compound & symmetry & theory & computed lowest direct bandgap [eV] \\
\hline
orthorhombic PbCd$_{4}$Se$_{5}$ & Imm2 & PBE+D3(BJ) & 1.545 \\